We ran r²SCAN on Rb4K3F8 (rubidium potassium fluoride) [C2/m, #12] and found that its formation energy is -2.65 eV/atom.